First-principles data

| compound | space group | case | functional | formation energy from the elements [eV atom⁻¹] | expt. |
|---|---|---|---|---|---|
| trigonal TlSO3Cl | #164 | - | r²SCAN | -1.15 | - |
| K4Nb3SbO12 | R-3m | no spin | r²SCAN | -2.52 | - |
| CuCrF6 | P-1 | - | HSE06 | -2.31 | - |
| tetragonal NiSi5P4 | #82 | - | r²SCAN+rVV10 | -0.23 | - |
| monoclinic Bi2YO3Cl3 | #12 | - | r²SCAN+D4 | -2.16 | - |
| MoMnB2 | Amm2 | - | r²SCAN | -0.49 | - |
| trigonal Lu2SbI2 | #164 | - | r²SCAN+rVV10 | -1.32 | - |
| monoclinic NbSbO4 | #9 | - | r²SCAN | -2.30 | - |
| ZrSn2 | Fddd | - | r²SCAN+rVV10 | -0.49 | - |
| cubic NiBaRbH6 | #216 | - | r²SCAN | -0.36 | - |
| BiAlTe | R-3m | - | HSE06+D3 | -0.20 | - |
| tetragonal PdTe | #129 | - | r²SCAN | -0.23 | PdTe (P63/mmc): formation enthalpy = -39 kJ/mol, or -0.2 eV/atom (298 K) |
| cubic CoNaK2F6 | #225 | - | r²SCAN+rVV10 | -2.83 | - |
| monoclinic Li4BN5 | #10 | - | r²SCAN | -0.60 | - |
| tetragonal Hg5BaTe | #129 | - | r²SCAN+rVV10 | -0.54 | - |
| hexagonal Zr2Hf | #191 | - | PBEsol | -0.04 | - |
| Rb2KAu3As2 | R-3m | - | r²SCAN+rVV10 | -0.53 | - |
| La5Pb3C | P63/mcm | - | PBEsol | -0.52 | - |
| trigonal WTaC | #156 | - | r²SCAN | -0.36 | - |
| tetragonal WGe2 | #139 | - | r²SCAN | 0.13 | - |
| Ba2BiVO6 | Cmc21 | - | r²SCAN | -2.64 | - |
| monoclinic Na5Ir2HF12 | #5 | nonmagnetic calculation | r²SCAN | -2.27 | - |
| tetragonal InHgMg | #107 | - | r²SCAN | -0.07 | - |
| hexagonal AlCu2 | #189 | - | r²SCAN | -0.16 | AlCu2 (phase not stated): formation enthalpy = -16.5 kcal/mol (298 K) |
| orthorhombic IBr | #63 | - | r²SCAN | -0.08 | IBr (Cmc21): formation enthalpy = -10.5 kJ/mol, or -0.0544 eV/atom (298 K) |
| hexagonal InAu3Ca3As2 | #189 | - | r²SCAN | -0.88 | - |
| rhombohedral Ga2MgAs2S4 | #166 | - | optB86b-vdW | -0.74 | - |
| orthorhombic NiHf2Si | #38 | - | r²SCAN | -0.70 | - |
| trigonal Sn2Sb12P7 | #147 | - | PBEsol | 0.11 | - |
| hexagonal CuNaP | #194 | - | r²SCAN | -0.32 | - |
| rhombohedral SnCuHoCl6 | #146 | - | r²SCANh | -1.67 | - |
| tetragonal BeHg3F4 | #82 | - | optB86b-vdW | -1.81 | - |